DFT results

[r²SCAN] Sc1 Zr5 (P6̄2m): bulk modulus = 88 GPa
[r²SCAN] Ir1 O4 Rb2 Tl1 (I4̄m2): energy above the ground-state hull = 57 meV per atom, energy of cohesion = 3.88 eV atom⁻¹, crystal density = 6.77 g/cc, E_form (SOC) = -1.108 eV atom⁻¹
[r²SCAN] Mo3 Nb1 (P4/mmm): small-sphere absorption in water over the 400–700 nm range = 10 μm²/μm³, small-sphere absorption in water over the 700–1350 nm range = 3.8 μm²/μm³
[r²SCAN] Ga1 Ge3 La4 (Pmm2): Ga–Ge nearest-neighbor distance = 2.64 Å, NN Ge–Ge separation = 2.68 Å, La–Ge nearest-neighbor distance = 3.19 Å, La–Ga nearest-neighbor distance = 3.20 Å
[r²SCAN+rVV10] RbNaSn2As2 (P3m1): m_h (∥ ab) = 1.8 m_0, effective hole mass along the crystallographic c axis = 0.14 m_0
[r²SCAN] Co6 Si1 V1 (P4/mmm): imaginary dielectric function ε_2 (interband only) at 3 eV = 20, imaginary dielectric function ε_2 (interband only) at 5 eV = 7.3
[r²SCAN] Ni2PtAl (I-4m2): width of the photon-energy range with hyperbolic dispersion = 0.00 eV, average interband ε₂ between 800 and 2500 nm = 34
[r²SCAN shifted to the HSE06 gap] Li2NbCl6 (Pnnm): zero-frequency electronic refractive index = 1.91, electronic contribution to the dielectric constant = 3.63, 589 nm refractive index = 1.92, static electronic birefringence = 0.051, birefringence (λ = 589 nm) = 0.094, direct absorption edge (α = 1 μm⁻¹) = 1.78 eV
[r²SCAN] Cu1 Sn3 Yb5 (P6₃/mcm): Yb 5d electron count per atom (filled states) = 1.8, Yb 5d-band center vs. E_F (occupied states) = -2.48 eV, Yb 4f electron count per atom (filled states) = 13.7, Yb 4f-band center vs. E_F (occupied states) = -0.50 eV, Cu 3d electron count per atom (filled states) = 9.7, Cu 3d-band center vs. E_F (occupied states) = -2.92 eV
[r²SCAN] Fe4 Nb1 Zr1 (P3̄m1): enthalpy of formation = -0.10 eV atom⁻¹
[r²SCAN] Mg2 Pd9 V1 (P4/mmm): volume scaling exponent of the magnetic moment = 1.90, K = 155 GPa
[r²SCAN] HfZr3Ru4 (R-3m): ε_1 at 633 nm = 5.1, imaginary permittivity ε″ at 633 nm = 24
[r²SCAN+U] Bi1 Cu2 La3 O8 (P4mm): electric field gradient V_zz at Bi = -2.32 ×10²¹ V/m², η of the EFG at Bi = 0.00, Bi quadrupolar coupling constant C_Q (absolute value) = 23.6 MHz, highest nuclear quadrupole resonance frequency of bismuth = 3.94 MHz
[r²SCAN] O4 Rb2 Se1 (Pnma): mean Rb Bader volume = 25.8 Å³, mean Se Bader volume = 8.3 Å³, mean O Bader volume = 18.2 Å³
[r²SCAN] Sr3Pd2In9 (Immm): Pd 4d electron count per atom (filled states) = 9.4, Pd 4d-band center vs. E_F (occupied states) = -2.81 eV, In 5s electron count per atom (filled states) = 1.1, In 5s-band center vs. E_F (occupied states) = -5.77 eV, In 5p electron count per atom (filled states) = 2.3, In 5p-band center vs. E_F (occupied states) = -2.65 eV
[r²SCAN+rVV10] Li1 Np1 Se3 Tl1 (Cmcm): Tl 6s electron count per atom (filled states) = 1.9, DOS-weighted average of E − E_VBM over occupied Tl 6s states = -4.19 eV, Tl 6p electron count per atom (filled states) = 0.9, Np 6d electron count per atom (filled states) = 2.3, Np 5f electron count per atom (filled states) = 3.9, DOS-weighted average of E − E_VBM over occupied Np 5f states = -0.85 eV
[r²SCAN] Ga2 Sc8 Ti1 (C2/m): ω_p = 1.33 eV, rms band velocity at the Fermi level = 1.32 ×10⁵ m/s, figure of merit ρ_0λ = 39.1 ×10⁻¹⁶ Ω m², lowest free-carrier plasma energy = 0.98 eV, plasma frequency along the direction where it is highest = 1.76 eV, best-axis ρλ = 23.4 ×10⁻¹⁶ Ω m²
[r²SCAN+rVV10] Cl9 Pb2 Rb3 Sn1 (P3̄m1): E(VB) − E(VB−1) = 2.66 eV
[r²SCAN] Bi1 Rh1 Y1 (F4̄3m): imaginary dielectric function ε_2 (interband only) at 3 eV = 8.6, imaginary dielectric function ε_2 (interband only) at 5 eV = 12
[r²SCAN+U] GaCrSnO6 (P42nm): electric field gradient V_zz at Ga = 2.57 ×10²¹ V/m², η of the EFG at Ga = 0.41, Ga quadrupolar coupling constant C_Q (absolute value) = 10.6 MHz, highest nuclear quadrupole resonance frequency of gallium = 5.46 MHz, electric field gradient V_zz at Cr = 7.43 ×10²¹ V/m², η of the EFG at Cr = 0.17
[r²SCAN+rVV10] Ga1 I8 In2 Rb1 (P3̄): mean Rb Bader volume = 36.5 Å³, mean In Bader volume = 21.8 Å³, mean Ga Bader volume = 23.7 Å³, mean I Bader volume = 52.7 Å³
[r²SCAN] Al1 Pt12 Sc3 (P4/mmm): enthalpy of formation = -1.02 eV atom⁻¹
[r²SCAN shifted to the HSE06 gap] B2 Ca1 S4 (R3̄): direct absorption edge (α = 1 μm⁻¹) = 3.82 eV, theoretical blueshift of the absorption onset from the bandgap = 0.00 eV, direct absorption edge (α = 10 μm⁻¹) = 3.97 eV, optical absorption coefficient for vertical transitions at a wavelength of 589 nm = 0.00 per μm, theoretical maximum power conversion efficiency of a 0.5 μm thick solar cell from direct absorption = 0.2 %
[r²SCAN+U] Cd1 Cs2 F6 Ni1 (Fm3̄m): electric field gradient V_zz at Cs = 0.00 ×10²¹ V/m², electric field gradient V_zz at Cd = 0.012 ×10²¹ V/m², η of the EFG at Cd = 0.00, electric field gradient V_zz at Ni = 0.00 ×10²¹ V/m², electric field gradient V_zz at F = 10.6 ×10²¹ V/m², η of the EFG at F = 0.00
[r²SCAN] O8 Sb3 Ta1 (Pc): mean Ta Bader volume = 9.0 Å³, mean Sb Bader volume = 15.1 Å³, mean O Bader volume = 13.2 Å³
[r²SCAN] Ag3 S8 Sb4 (C2/m): enthalpy of formation = -0.15 eV atom⁻¹
[r²SCAN] Mg4 Sn3 Sr1 (P4/mmm): bulk modulus = 44 GPa
[r²SCAN with spin–orbit coupling] TlHgSbS3 (P21/m): magnitude of the valence-band spin splitting = 0.00 meV, valence-band spin-splitting strength α_v = 0.00 eV Å, spin splitting of the conduction band = 0.00 meV, SOC-induced spin-splitting parameter α (conduction band) = 0.00 eV Å
[r²SCAN] Na1 S6 Ta1 (Cc): electron effective mass = 4.10 m_0
[r²SCAN+rVV10] Ba3 O1 Sn1 (Imma): solar absorptivity of the opaque material = 62 %, luminous transmittance T_lum for a 10 nm thin film = 38 %, width of the photon-energy range with hyperbolic dispersion = 0.00 eV, average interband ε₂ between 800 and 2500 nm = 11
[r²SCAN] As2 Ba1 Cu4 (Cmmm): imaginary dielectric function ε_2 (interband only) at 3 eV = 9.7, imaginary dielectric function ε_2 (interband only) at 5 eV = 7.4
[r²SCAN] La5MgAl3 (P63/mcm): width of the photon-energy range with hyperbolic dispersion = 0.00 eV, average interband ε₂ between 800 and 2500 nm = 42